Simulation summary

silicon (100) surface in the 2×1 reconstruction with one hydrogen atom at each end of every dimer, etch step (*Si)2(*SiH)SiH + HCl(g) → (*Si)2SiHCl + *SiH2 (HCl breaking the Si-Si dimer bond; doped with As; As in place of a subsurface Si, two bonds from the site), 1.18 nm² slab model by HSE06-D3(BJ)//r2SCAN+rVV10 (remark: a state is metallic, and so sensitive to the k-mesh; for very heavy doping, and the dopant's effect is uncertain by about 0.1 eV; its electronic state is in doubt; its k-points omit Γ, so the gap may be too wide) => calculated bandgap of the thin slab with surface states in the adsorbed-product configuration 0.05 eV
α-cristobalite SiO2(101) slab terminated by 4.9 single Si–OH groups per nm² of surface, etch step (*O)GeF3 + H2O(g) → *OH + GeF3(OH)(g) (H2O breaking the last Ge-O back bond; once the site has reacted with 2 HF; Ge in place of the reacting Si atom; the site also has a dative bond to *OH), 1.63 nm² slab model by HSE06-D3(BJ)//r2SCAN+rVV10 => calculated pre-reaction bandgap of the thin slab with surface states 6.71 eV, position of the slab's highest filled level prior to reaction, with the vacuum level set to zero -8.94 eV, E_LUMO (slab, before reaction, vs. vacuum) -2.24 eV, calculated HOMO–LUMO gap of the thin slab after the step (including surface states, any gaseous product removed) 7.60 eV, position of the slab's highest occupied electronic level after the step and loss of any gaseous product (vacuum level set to zero) -9.07 eV, lowest unoccupied orbital energy ε_LUMO of the slab relative to E_vac (post-step, any volatile product removed) -1.47 eV
NH2/OH/NH-terminated a-Si2N2O (1.7, 3.4 and 3.4 groups/nm², respectively), etch step (*NH)2(*O)Si(OH) + HF(g) → (*NH)(*O)SiF(OH) + *NH2 (HF breaking the Si-N back bond), Si center, neighbors before reaction O (1.62 Å), O (1.66 Å), N (1.70 Å) and N (1.73 Å), scission of the 1.73 Å bond, 1.18 nm² cell by HSE06-D3(BJ)//r2SCAN+rVV10 (remark: one patch of a glass that a learned potential made; one site of one small amorphous model; the surface is metastable, as it has a lower form) => calculated pre-reaction bandgap of the thin slab with surface states 5.19 eV, position of the slab's highest filled level prior to reaction, with the vacuum level set to zero -6.25 eV, E_LUMO (slab, before reaction, vs. vacuum) -1.06 eV, calculated energy gap Eg of the thin slab with its surface states at the transition state 5.25 eV
hydroxylated monoclinic ZrO2(001), with 7.5 bridging OH per nm², reaction O-H* + HfCp(NMe2)3 → O-Hf(C5H5)(NMe2)2* + HNMe2 (first ligand exchange), 1.07 nm² cell by r2SCAN+rVV10 => calculated pre-reaction bandgap of the thin slab with surface states included 4.40 eV, calculated HOMO–LUMO gap of the thin slab after reaction (including surface states, any gaseous by-product removed) 2.24 eV
GaN(10-10) with all top-layer Ga and N atoms singly terminated by OH and H, respectively, etch step *Ga + *OH + HBr(g) → *Ga-Br + H2O(g) (HBr turning OH into H2O), 0.99 nm² slab model by HSE06-D3(BJ)//r2SCAN+rVV10 (remark: the saddle covers only a later part of the step) => calculated energy gap Eg of the thin slab with its surface states at the transition state 3.82 eV
β-Si3N4(0001) with 6.0 OH and 6.0 NH per nm², etch step (*N)2SiF2 + HF(g) + NH3(g) → (*N)SiF3 + *NH + NH3(g) (HF breaking the Si-N back bond, with NH3 as the proton's relay; once the site has reacted with 1 HF; the site also has a dative bond to *NH2), 1.50 nm² cell by r2SCAN+rVV10 (remark: one edge is a state of the slab's back; the surface is metastable, as it has a lower form) => calculated pre-reaction bandgap of the thin slab with surface states 4.62 eV, calculated HOMO–LUMO gap of the thin slab after the step (including surface states, any gaseous product removed) 4.63 eV
4H-SiC(0001) with a monolayer of OH (one on each top-layer Si), etch step (*C)3Si(OH) + HBr(g) → (*C)3SiBr + H2O(g) (HBr replacing OH), 0.98 nm² slab model by HSE06-D3(BJ)//r2SCAN+rVV10 (remark: on the hexagonally stacked one of this polytype's two terraces; the saddle covers only a later part of the step; the saddle may be that of another motion) => calculated energy gap Eg of the thin slab with its surface states at the transition state 2.42 eV
bare GaAs(110), etch step HCl(g) → Cl (on 1 Ga) + H (on 1 As) (HCl splitting its H-Cl bond, starting over Ga and As), 1.35 nm² cell by HSE06-D3(BJ)//r2SCAN+rVV10 (remark: its k-points omit Γ, so the gap may be too wide) => calculated pre-reaction bandgap of the thin slab with surface states 2.02 eV, position of the slab's highest filled level prior to reaction, with the vacuum level set to zero -5.70 eV, E_LUMO (slab, before reaction, vs. vacuum) -3.68 eV, calculated energy gap Eg of the thin slab with its surface states at the transition state 2.04 eV, calculated bandgap of the thin slab with surface states in the adsorbed-product configuration 2.05 eV
amorphous Al2O3 with a surface F coverage of 7.2 nm⁻², etch step *AlF + HCl(g) → *AlF-Cl + H (on 1 O) (HCl splitting its H-Cl bond), at a site with one Al that starts bonded to F at 1.78, O at 1.80, O at 1.88, O at 1.88 and O at 1.88 Å, 1.11 nm² cell by HSE06-D3(BJ)//r2SCAN+rVV10 (remark: one patch of a glass that a learned potential made; one site of one small amorphous model; the surface is metastable, as it has a lower form) => calculated pre-reaction bandgap of the thin slab with surface states 5.53 eV, position of the slab's highest filled level prior to reaction, with the vacuum level set to zero -9.28 eV, E_LUMO (slab, before reaction, vs. vacuum) -3.74 eV, calculated energy gap Eg of the thin slab with its surface states at the transition state 5.57 eV
(110)-oriented Si surface capped with H atoms, neutral Sb atom on Si's site, lateral cell size 1.25 nm² by HSE06-D3(BJ)//r2SCAN+rVV10 (remark: its k-points omit Γ, so the gap may be too wide) => calculated gap of the thin slab with its surface states (with Sb in the top atomic layer, without that site's H) 1.90 eV, highest occupied level of the slab (with Sb in the top atomic layer, without that site's H, relative to vacuum) -5.28 eV, lowest unoccupied level of the slab (with Sb in the top atomic layer, without that site's H, relative to vacuum) -3.38 eV
clean Si(001)-2×1, with its top layer of Sb, reaction Sn (adatom) + Sb (top layer) → Sn (top layer) + Sb (adatom) (incorporation of an adatom), lateral cell size 2.36 nm² by HSE06-D3(BJ)//r2SCAN+rVV10 (remark: includes a rearrangement of the surface; its k-points omit Γ, so the gap may be too wide) => calculated gap of the thin slab with its surface states (with Sn as an adatom) 1.32 eV, highest occupied level of the slab (with Sn as an adatom, relative to vacuum) -5.25 eV, lowest unoccupied level of the slab (with Sn as an adatom, relative to vacuum) -3.93 eV, calculated gap of the thin slab with its surface states (with Sn in the top layer, and the Sb atom that it displaced as an adatom nearby) 1.20 eV, highest occupied level of the slab (with Sn in the top layer, and the Sb atom that it displaced as an adatom nearby, relative to vacuum) -5.32 eV, lowest unoccupied level of the slab (with Sn in the top layer, and the Sb atom that it displaced as an adatom nearby, relative to vacuum) -4.12 eV
germanium (100) surface in the 2×1 reconstruction with one fluorine atom at each end of every dimer, etch step (*Ge)2(*GeF)GeF + HF(g) → (*Ge)2GeF2 + *GeHF (HF breaking the Ge-Ge dimer bond), 1.28 nm² slab model by HSE06-D3(BJ)//r2SCAN+rVV10 (remark: its k-points omit Γ, so the gap may be too wide) => calculated pre-reaction bandgap of the thin slab with surface states 1.74 eV, position of the slab's highest filled level prior to reaction, with the vacuum level set to zero -7.59 eV, E_LUMO (slab, before reaction, vs. vacuum) -5.85 eV, calculated energy gap Eg of the thin slab with its surface states at the transition state 1.57 eV, calculated bandgap of the thin slab with surface states in the adsorbed-product configuration 1.77 eV
hydrogen-passivated Si0.5Ge0.5(100)-2×1 surface with a single H bonded to every dimer atom, etch step (*Si)SiF3 + HF(g) + H2O(g) → *SiH + H2O(g) + SiF4(g) (HF breaking the last Si-Si back bond, with H2O as the proton's relay; once the site has reacted with 2 HF), cleaving the 2.33 Å bond of the Si initially bound to F (1.58, 1.59, 1.59 Å) and a second Si (2.33 Å), 1.22 nm² slab cell by HSE06-D3(BJ)//r2SCAN+rVV10 (remark: its k-points omit Γ, so the gap may be too wide; one random arrangement of the alloy) => calculated pre-reaction bandgap of the thin slab with surface states 2.21 eV, position of the slab's highest filled level prior to reaction, with the vacuum level set to zero -5.58 eV, E_LUMO (slab, before reaction, vs. vacuum) -3.37 eV